First-principles data

DFT (r2SCAN) gives AlGa3N3As (Cm) a formation energy of -0.46 eV per atom.